Compound	Case	Functional	Remark	Result
Be_Ta in a-Ta4N5	averaged over the different sites	RPBE on r2SCAN geometries	not checked against measurements; a learned potential made the glass	substitutional energy with respect to bulk beryllium and bulk tantalum 0.32 eV
reaction MoCp2Cl2* → MoCp2Cl* + Cl* on Mo(110) precovered with 11.4 O per nm²	lateral cell area: 1.75 nm²	optB88-vdW//rev-vdW-DF2	the same calculation in rev-vdW-DF2 missed its lab check on clean surfaces' barriers; the layer has a lower arrangement that the search missed; the barrier may be far too high, as the path may not begin at the reactant's lowest pose; the layer rearranges into a higher form than its reference, and a lower one may exist; any barrier to entering the layer is left out; no saddle was found on the path	barrier along the proposed path, relative to the gas-phase reactant -2.20 eV
clean Si(001)-2×1 with rebonded SB steps	reaction C2H2(g) → C2H2* (addition to dangling bonds; one C atom bonds to each site) at two neighbouring rebonded atoms at a step's foot (bare Si and bare Si), 4.73 nm² cell	r2SCAN+rVV10	not checked against measurements; a structure isn't fully relaxed; the steps were kept buckled, though a level form with spins is lower in some methods	reaction energy with the separated reactants as the zero of energy, to the product -3.31 eV
lutetium- and fluorine-doped TiO2 of the α-PbO2 type (1 Lu in place of titanium and 1 F in place of oxygen in 16 formula units)	lowest-energy configuration found, zero stress	HSE06 on r2SCAN+rVV10 geometries	the same calculation in r2SCAN+rVV10 missed its lab check; the rutile cell can't hold a distortion that may lower it; these methods wrongly put other TiO2 phases below rutile; the α-PbO2-type cell's phonons weren't tested	energy difference ΔE relative to the rutile structure -11.1 meV per formula unit
the sixth transition state in the aqueous cleavage of the Si-N bond of Si(NH2)3-NH2 (a cluster model of silicon nitride) by H3PO4	4 further explicit waters, etchant at 1 mol/L, associative path; at this point: Si-N breaks	ωB97M-V/SMD//B3LYP-D4	-	Wiberg bond order (WBO) of the silicon–nitrogen bond to the leaving group 0.05; IAO-derived charge of the silicon center 1.82 e; IAO charge on the leaving N -0.87 e
single W adatom on a bilayer of Ag adopting the in-plane lattice of W(110)	-	transition-state theory on PBEsol with r2SCAN+rVV10's prefactor	not checked against measurements; the adatom is metastable, as it's lower once it enters or rearranges the surface; the added element's arrangement is assumed	per-path rate constant for hopping in the lowest-barrier direction at 25 °C 64000 s⁻¹; per-path rate constant for hopping in the lowest-barrier direction at 100 °C 2e+06 s⁻¹; per-path rate constant for hopping in the lowest-barrier direction at 250 °C 1e+08 s⁻¹; per-path rate constant for hopping in the lowest-barrier direction at 400 °C 9.3e+08 s⁻¹
the reaction AlH(CH3)2* → AlH(CH3)* + CH3* on Al-terminated Al3Ta(110) precovered with 3.6 N(CH3)2 per nm²	1.4 nm² cell	RPBE//rev-vdW-DF2	an adsorbed state may be short-lived; the layer rearranges into a higher form than its reference, and a lower one may exist; only an estimate, as no saddle converged	reverse barrier referenced to the products adsorbed separately 0.85 eV
amorphous oxide with a metal composition of In:Ga:Zn = 5:1:3	O atom (bonded to 3 In and 1 Zn at 2.01 to 2.18 Å), undefected host, quenched structure no. 5	HSE06 on r2SCAN geometries	such values missed their lab check; a learned potential made the glass	¹⁷O NMR quadrupolar coupling parameter C_Q -1.86 MHz